* DyAuIn in P-62m: PBEsol, harmonic mean force constant of Au (PBEsol) 97 N/m